Relaxed structures from a DFT study of interstitial O at the Si core of the 90° Shockley partial in SiC (F-43m)

They can include metastable forms and reference structures, such as a clean host or a free molecule. Learned potentials proposed many of the starting structures, and made any amorphous part.

The defect in the dipole's cell (C288OSi288, charge +2), relaxed in r2SCAN:
577
Lattice="15.0888 -15.1411 0.0158 16.9147 15.1411 -0.0209 0 0 12.3218" pbc="T T T"
C 8.439 -7.879 0.014
C 13.819 -7.881 0.007
Si 15.604 -7.254 0.006
Si 20.9 -7.247 0.007
C 15.641 -5.361 0.009
C 20.923 -5.378 0.011
Si 22.697 -4.783 0.027
Si 6.597 -4.699 0.004
Si 12.087 -4.724 0.006
Si 17.431 -4.734 0.007
C 22.752 -2.9 0.026
C 27.843 -2.917 0.005
C 12.199 -2.832 0.014
C 17.54 -2.843 0.007
Si 14.059 -2.195 0.015
C 7.878 -0.232 0.028
Si 16.168 0.328 0.027
C 16.302 2.216 0.01
C 27.268 2.159 0.001
Si 18.101 2.848 0.001
Si 12.837 2.893 -0.003
C 18.159 4.737 0.003
C 23.55 4.683 0.027
C 7.567 4.814 -0.004
C 12.856 4.752 0.005
Si 25.351 5.33 0.002
Si 9.336 5.401 0.005
Si 14.631 5.376 0.004
Si 19.956 5.356 0.005
C 9.335 7.246 0.009
C 14.629 7.251 0.007
C 19.965 7.255 0
Si 11.1 7.857 0.025
Si 16.396 7.887 -0.001
Si 21.754 7.885 0.003
C 16.356 9.773 -0.006
C 21.728 9.793 -0.009
Si 12.823 10.356 0.006
Si 18.119 10.406 -0.012
C 14.399 -0.312 0.058
Si 23.549 2.756 0.064
C 11.078 9.715 0.05
Si 24.522 -2.322 0.17
C 25.058 -0.499 0.603
C 26.591 -0.493 1.311
C 13.052 -12.933 1.537
Si 14.811 -12.294 1.538
C 14.736 -10.405 1.543
C 20.023 -10.357 1.532
Si 11.127 -9.8 1.548
Si 16.502 -9.771 1.542
C 11.123 -7.877 1.545
C 16.488 -7.885 1.545
C 21.768 -7.868 1.549
Si 12.925 -7.253 1.55
Si 18.258 -7.252 1.544
C 18.29 -5.371 1.546
C 7.541 -5.301 1.543
Si 9.354 -4.674 1.52
C 20.149 -2.868 1.545
C 3.816 -2.817 1.544
C 9.394 -2.744 1.48
Si 5.592 -2.153 1.549
Si 11.295 -2.176 1.514
C 22.177 -0.382 1.493
C 11.582 -0.284 1.48
Si 3.444 0.347 1.532
Si 13.481 0.347 1.529
Si 18.787 0.311 1.514
Si 30.174 0.314 1.496
C 3.25 2.231 1.521
C 13.634 2.223 1.542
C 18.97 2.199 1.536
C 8.412 2.348 1.531
Si 26.269 2.728 1.548
Si 20.804 2.804 1.537
Si 4.958 2.924 1.513
Si 10.202 2.903 1.545
Si 15.432 2.853 1.542
C 15.49 4.735 1.544
C 20.848 4.709 1.543
C 26.243 4.669 1.536
C 10.21 4.758 1.541
Si 6.68 5.428 1.526
Si 11.983 5.371 1.55
Si 17.276 5.368 1.541
C 17.285 7.257 1.54
C 22.663 7.251 1.546
Si 13.742 7.869 1.549
Si 19.067 7.888 1.538
C 13.707 9.745 1.548
C 19.034 9.785 1.531
Si 15.456 10.393 1.534
Si 20.812 10.424 1.529
C 15.366 12.28 1.518
Si 17.102 12.929 1.512
C 16.896 14.822 1.492
Si 23.541 -7.286 1.559
Si 7.538 -7.238 1.556
C 23.539 -5.443 1.564
C 12.959 -5.349 1.554
Si 20.064 -4.75 1.55
Si 25.289 -4.835 1.628
Si 14.77 -4.733 1.553
C 14.88 -2.839 1.561
Si 21.926 -2.271 1.557
Si 26.963 -2.328 1.552
Si 16.706 -2.207 1.551
C 5.278 -0.26 1.551
C 16.971 -0.322 1.555
Si 8.313 0.546 1.613
Si 22.654 5.326 1.566
C 11.981 7.232 1.559
C 25.262 -2.994 1.715
C 24.387 2.108 1.655
Si 23.926 0.232 1.869
C 9.107 -0.303 3.022
C 29.279 -0.336 2.998
Si 21.352 0.268 3.025
Si 27.401 0.266 2.956
Si 14.46 12.916 3.049
C 15.708 -12.926 3.079
Si 17.45 -12.281 3.082
C 12.047 -10.415 3.086
C 17.39 -10.401 3.083
Si 13.83 -9.78 3.085
Si 19.138 -9.752 3.085
C 8.437 -7.884 3.094
C 13.818 -7.883 3.088
C 19.127 -7.886 3.087
Si 15.604 -7.257 3.087
Si 20.888 -7.263 3.09
Si 10.229 -7.232 3.087
C 15.641 -5.367 3.09
C 20.9 -5.411 3.091
C 10.245 -5.3 3.082
Si 22.667 -4.843 3.097
Si 6.641 -4.653 3.087
Si 12.068 -4.701 3.09
Si 17.43 -4.74 3.089
C 22.677 -3.019 3.092
C 17.535 -2.853 3.089
C 27.845 -2.905 3.099
C 12.137 -2.788 3.095
C 6.638 -2.668 3.078
Si 2.853 -2.201 3.073
Si 14.004 -2.198 3.092
Si 19.33 -2.225 3.084
Si 8.581 -2.144 3.062
C 2.609 -0.308 3.057
C 14.224 -0.308 3.102
C 19.559 -0.338 3.068
Si 0.808 0.323 3.053
Si 16.089 0.326 3.081
Si 10.85 0.354 3.096
Si 5.982 0.535 3.116
C 11.01 2.226 3.08
C 16.274 2.209 3.082
C 21.663 2.156 3.098
C 27.244 2.165 3.06
C 5.807 2.376 3.064
Si 18.088 2.839 3.076
Si 29.03 2.822 3.054
Si 12.789 2.857 3.089
Si 7.545 3.011 3.069
C 12.84 4.729 3.089
C 18.154 4.732 3.079
C 23.546 4.681 3.126
C 7.567 4.835 3.067
Si 25.35 5.326 3.084
Si 9.341 5.398 3.084
Si 14.616 5.362 3.086
Si 19.955 5.355 3.082
C 9.337 7.247 3.087
C 14.622 7.24 3.087
C 19.971 7.261 3.077
Si 11.105 7.846 3.106
Si 16.391 7.88 3.08
Si 21.765 7.898 3.082
C 11.087 9.696 3.131
C 16.353 9.767 3.074
C 21.754 9.827 3.07
Si 12.822 10.357 3.094
Si 18.115 10.403 3.068
C 18.018 12.293 3.054
Si 23.537 2.756 3.185
Si 24.359 -2.347 3.267
C 23.851 -0.515 3.731
Si 8.131 0.532 4.34
C 22.317 -0.503 4.406
C 26.737 -0.38 4.543
C 13.034 -12.937 4.615
Si 14.801 -12.299 4.619
C 14.73 -10.409 4.625
C 20.023 -10.358 4.635
Si 11.145 -9.777 4.629
Si 16.497 -9.774 4.626
C 11.132 -7.862 4.629
C 16.485 -7.889 4.627
C 21.771 -7.868 4.632
Si 18.255 -7.257 4.629
Si 23.544 -7.281 4.644
Si 7.536 -7.24 4.633
Si 12.927 -7.243 4.628
C 18.286 -5.38 4.629
C 23.543 -5.43 4.648
C 7.538 -5.305 4.629
C 12.957 -5.338 4.629
Si 20.059 -4.765 4.629
Si 9.349 -4.671 4.638
Si 14.767 -4.729 4.628
C 20.139 -2.895 4.624
C 3.8 -2.83 4.608
C 14.866 -2.835 4.629
Si 21.91 -2.328 4.614
Si 26.958 -2.272 4.629
Si 5.566 -2.155 4.603
Si 16.691 -2.209 4.624
C 5.185 -0.276 4.601
C 16.914 -0.321 4.618
Si 3.408 0.341 4.603
Si 18.741 0.314 4.603
Si 30.144 0.31 4.559
C 3.246 2.23 4.609
C 13.622 2.218 4.634
C 18.946 2.202 4.618
C 8.418 2.335 4.574
Si 15.419 2.846 4.624
Si 20.778 2.817 4.621
Si 26.34 2.807 4.633
Si 4.958 2.922 4.621
Si 10.189 2.901 4.621
C 15.486 4.73 4.625
C 20.837 4.717 4.626
C 26.278 4.713 4.619
C 10.21 4.758 4.622
Si 22.646 5.336 4.646
Si 6.684 5.424 4.615
Si 11.981 5.369 4.635
Si 17.272 5.363 4.621
C 11.981 7.23 4.643
C 17.282 7.252 4.619
C 22.658 7.255 4.627
Si 13.742 7.865 4.629
Si 19.064 7.882 4.617
C 13.709 9.737 4.627
C 19.029 9.778 4.608
Si 15.454 10.393 4.612
Si 20.805 10.416 4.607
C 15.361 12.283 4.595
Si 17.096 12.928 4.589
C 16.877 14.822 4.564
Si 25.299 -4.826 4.685
C 25.278 -2.976 4.739
C 9.383 -2.74 4.652
Si 11.274 -2.154 4.668
C 11.535 -0.266 4.726
Si 13.404 0.343 4.666
C 24.561 2.141 4.738
Si 24.993 0.259 4.951
C 7.778 -0.263 5.973
Si 21.525 0.258 6.043
C 6.506 -2.809 6.15
Si 8.289 -2.125 6.113
C 2.604 -0.316 6.145
C 19.646 -0.34 6.094
C 29.361 -0.34 6.118
Si 0.797 0.32 6.138
Si 27.567 0.264 6.077
Si 6.002 0.36 6.128
C 21.695 2.156 6.135
C 5.866 2.251 6.133
Si 29.04 2.832 6.149
Si 7.573 2.954 6.13
C 7.57 4.8 6.141
Si 18.114 10.401 6.147
C 18.014 12.292 6.132
Si 14.466 12.907 6.137
C 15.705 -12.929 6.16
Si 17.45 -12.286 6.164
C 12.051 -10.41 6.169
C 17.391 -10.4 6.167
Si 13.832 -9.778 6.167
Si 19.141 -9.747 6.172
C 8.437 -7.881 6.175
C 13.819 -7.881 6.166
C 19.135 -7.875 6.172
Si 15.604 -7.256 6.167
Si 10.23 -7.232 6.174
Si 20.9 -7.247 6.173
C 15.641 -5.365 6.166
C 20.924 -5.379 6.174
C 10.25 -5.303 6.175
Si 22.698 -4.785 6.187
Si 6.586 -4.707 6.164
Si 12.075 -4.708 6.176
Si 17.431 -4.737 6.165
C 22.754 -2.902 6.186
C 27.842 -2.918 6.166
C 12.161 -2.806 6.189
C 17.54 -2.849 6.158
Si 2.85 -2.207 6.15
Si 14.018 -2.201 6.175
Si 19.341 -2.221 6.152
C 14.264 -0.314 6.177
Si 16.094 0.324 6.158
C 16.275 2.21 6.162
C 27.268 2.159 6.162
C 11.046 2.319 6.184
Si 18.085 2.842 6.157
Si 23.548 2.755 6.223
Si 12.813 2.889 6.177
C 18.15 4.73 6.162
C 23.549 4.681 6.186
C 12.856 4.753 6.176
Si 25.35 5.329 6.162
Si 9.34 5.391 6.162
Si 14.625 5.374 6.168
Si 19.949 5.35 6.164
C 9.337 7.24 6.165
C 14.627 7.249 6.169
C 19.96 7.248 6.16
Si 11.101 7.854 6.185
Si 16.393 7.883 6.16
Si 21.748 7.879 6.163
C 11.078 9.713 6.21
C 16.352 9.769 6.153
C 21.719 9.783 6.15
Si 12.823 10.355 6.166
Si 24.524 -2.323 6.33
Si 10.841 0.486 6.377
C 25.059 -0.5 6.764
Si 8.665 0.522 7.427
C 26.592 -0.493 7.473
C 22.176 -0.382 7.648
Si 18.792 0.311 7.647
C 13.051 -12.934 7.701
Si 14.81 -12.296 7.703
C 14.735 -10.406 7.706
C 20.033 -10.39 7.702
Si 11.126 -9.801 7.711
Si 16.5 -9.772 7.707
C 11.124 -7.877 7.711
C 16.487 -7.885 7.707
C 21.77 -7.881 7.708
Si 12.926 -7.256 7.707
Si 18.257 -7.252 7.71
Si 23.541 -7.289 7.717
Si 7.538 -7.238 7.715
C 12.964 -5.356 7.707
C 18.289 -5.37 7.708
C 23.539 -5.445 7.724
C 7.531 -5.303 7.705
Si 20.064 -4.75 7.711
Si 14.772 -4.735 7.706
Si 9.334 -4.632 7.697
C 20.149 -2.868 7.702
C 3.782 -2.843 7.696
C 14.888 -2.842 7.701
C 9.336 -2.638 7.679
Si 21.926 -2.271 7.715
Si 26.964 -2.329 7.713
Si 5.545 -2.198 7.689
Si 11.298 -2.151 7.732
Si 16.711 -2.206 7.695
C 5.243 -0.308 7.67
C 16.982 -0.321 7.663
Si 3.44 0.328 7.68
Si 13.523 0.338 7.748
Si 30.173 0.312 7.663
C 3.261 2.218 7.682
C 13.649 2.223 7.718
C 18.972 2.2 7.686
C 8.452 2.358 7.653
Si 26.269 2.728 7.709
Si 20.805 2.804 7.692
Si 4.989 2.877 7.676
Si 15.44 2.853 7.707
Si 10.203 2.955 7.708
C 15.493 4.736 7.708
C 20.847 4.707 7.702
C 26.242 4.669 7.697
C 10.221 4.797 7.717
Si 22.654 5.324 7.725
Si 6.688 5.408 7.683
Si 11.99 5.389 7.715
Si 17.276 5.366 7.703
C 11.986 7.245 7.723
C 22.661 7.247 7.706
C 17.282 7.254 7.701
Si 13.745 7.876 7.71
Si 19.061 7.88 7.698
C 13.709 9.749 7.709
C 19.021 9.773 7.69
Si 15.456 10.395 7.694
Si 20.794 10.403 7.687
C 15.366 12.28 7.679
Si 17.101 12.927 7.674
C 16.894 14.82 7.664
Si 25.288 -4.836 7.788
C 11.694 -0.289 7.841
C 24.387 2.108 7.815
C 25.262 -2.994 7.876
Si 23.925 0.232 8.027
C 7.947 -0.203 9.1
Si 27.4 0.266 9.119
C 15.716 -12.929 9.24
Si 17.462 -12.29 9.239
C 12.047 -10.418 9.247
C 17.393 -10.407 9.244
Si 13.83 -9.782 9.245
Si 19.146 -9.767 9.242
C 13.819 -7.886 9.246
C 19.13 -7.894 9.247
Si 15.603 -7.256 9.247
Si 20.889 -7.27 9.249
Si 10.227 -7.223 9.247
C 15.642 -5.364 9.248
C 10.246 -5.278 9.238
Si 6.597 -4.697 9.245
Si 12.083 -4.718 9.245
Si 17.43 -4.734 9.247
C 6.53 -2.791 9.234
C 12.189 -2.829 9.241
C 17.537 -2.845 9.243
Si 2.852 -2.211 9.235
Si 14.061 -2.192 9.243
Si 19.331 -2.22 9.24
Si 8.325 -2.092 9.214
C 2.633 -0.318 9.227
C 14.429 -0.313 9.221
C 19.559 -0.332 9.217
C 29.279 -0.336 9.163
Si 0.822 0.321 9.22
Si 16.192 0.327 9.217
Si 21.352 0.27 9.18
Si 6.087 0.368 9.157
C 5.879 2.247 9.207
C 16.312 2.216 9.237
C 27.243 2.165 9.221
Si 18.109 2.845 9.233
Si 29.03 2.821 9.216
Si 7.575 2.963 9.191
C 18.162 4.734 9.239
C 7.572 4.807 9.22
Si 25.351 5.328 9.245
Si 9.334 5.413 9.243
Si 14.632 5.377 9.249
Si 19.958 5.352 9.242
C 14.628 7.25 9.249
C 19.965 7.252 9.238
Si 16.395 7.885 9.241
Si 21.754 7.882 9.242
C 16.353 9.77 9.235
C 21.726 9.79 9.23
Si 18.114 10.401 9.229
C 18.016 12.291 9.217
Si 14.461 12.917 9.211
C 8.437 -7.88 9.254
C 20.9 -5.415 9.251
Si 22.666 -4.844 9.257
C 22.675 -3.019 9.252
C 27.846 -2.903 9.261
C 21.665 2.158 9.256
C 11.05 2.289 9.268
Si 23.537 2.757 9.344
Si 12.841 2.893 9.257
C 23.547 4.682 9.287
C 12.858 4.755 9.257
C 9.333 7.257 9.25
Si 11.104 7.853 9.267
C 11.087 9.701 9.292
Si 12.823 10.36 9.255
Si 24.357 -2.347 9.428
Si 11.171 0.464 9.456
C 23.848 -0.514 9.891
C 22.311 -0.501 10.567
C 26.735 -0.38 10.704
C 5.313 -0.289 10.743
Si 30.149 0.31 10.721
Si 8.368 0.575 10.73
C 16.887 14.822 10.727
C 13.037 -12.937 10.776
Si 14.805 -12.299 10.778
C 14.732 -10.409 10.785
C 20.038 -10.389 10.78
Si 11.145 -9.778 10.787
Si 16.498 -9.774 10.783
C 11.134 -7.864 10.783
C 16.485 -7.888 10.787
C 21.773 -7.877 10.791
Si 18.254 -7.255 10.785
Si 23.542 -7.278 10.807
Si 7.54 -7.235 10.796
Si 12.932 -7.25 10.786
C 12.968 -5.352 10.786
C 18.284 -5.376 10.788
C 23.541 -5.428 10.811
C 7.538 -5.298 10.786
Si 20.058 -4.763 10.788
Si 25.298 -4.824 10.847
Si 14.774 -4.73 10.788
Si 9.347 -4.63 10.779
C 20.135 -2.89 10.785
C 3.796 -2.833 10.778
C 14.89 -2.834 10.79
C 9.37 -2.639 10.767
Si 21.908 -2.327 10.775
Si 26.957 -2.271 10.791
Si 5.564 -2.191 10.77
Si 11.392 -2.167 10.789
Si 16.712 -2.199 10.787
C 12.081 -0.355 10.81
C 16.969 -0.312 10.788
O 9.946 0.202 10.796
Si 3.472 0.335 10.753
Si 13.732 0.334 10.795
Si 18.769 0.319 10.768
C 3.271 2.22 10.76
C 13.695 2.227 10.789
C 18.962 2.208 10.781
C 8.401 2.392 10.76
Si 20.787 2.82 10.783
Si 26.339 2.808 10.794
Si 4.996 2.878 10.752
Si 15.47 2.865 10.784
Si 10.182 2.958 10.781
C 15.506 4.744 10.786
C 20.842 4.72 10.788
C 26.278 4.714 10.78
C 10.209 4.794 10.785
Si 22.649 5.338 10.809
Si 6.691 5.411 10.766
Si 11.985 5.387 10.793
Si 17.286 5.371 10.782
C 11.983 7.242 10.805
C 17.288 7.258 10.781
C 22.661 7.257 10.788
Si 13.746 7.872 10.79
Si 19.066 7.883 10.779
C 13.712 9.743 10.789
C 19.027 9.778 10.771
Si 15.456 10.397 10.774
Si 20.802 10.409 10.769
C 15.365 12.285 10.758
Si 17.102 12.929 10.753
C 25.276 -2.974 10.901
C 24.559 2.142 10.9
Si 24.99 0.259 11.112
Si 21.525 0.26 12.213
Si 27.567 0.264 12.237
Si 11.149 0.464 12.155
C 15.713 -12.927 12.316
Si 17.458 -12.285 12.314
C 12.051 -10.41 12.328
C 17.394 -10.401 12.32
Si 13.832 -9.777 12.328
Si 19.144 -9.748 12.315
C 19.135 -7.875 12.322
Si 10.232 -7.233 12.322
C 10.258 -5.305 12.309
C 6.531 -2.793 12.317
Si 2.866 -2.203 12.318
Si 19.342 -2.218 12.319
Si 8.33 -2.134 12.309
C 2.648 -0.309 12.299
C 19.647 -0.337 12.271
C 29.36 -0.339 12.277
Si 0.817 0.323 12.293
Si 6.027 0.385 12.316
C 21.696 2.158 12.301
C 5.862 2.263 12.311
C 11.047 2.29 12.302
Si 29.041 2.832 12.309
Si 7.555 2.98 12.301
C 18.025 12.299 12.298
Si 14.466 12.908 12.298
